According to LDA, MgMoN₂ in P6₃/mmc (uniaxial [112̄0] strain of +1.6%) has a calculated minimum direct band gap of 1.448 eV.
According to LDA, FeB-type TiSi in Pnma (remark: without LO-TO splitting) has a highest phonon wavenumber at q = 0 (without LO–TO splitting) of 468 cm⁻¹.
At the HSE12s level, La₂CuAl₃ in Cm shows a calculated energy band gap of 0.00 eV.
At the PBEsol level, Pd₂Cd₅Au in Cmmm shows a bulk modulus of 115 GPa.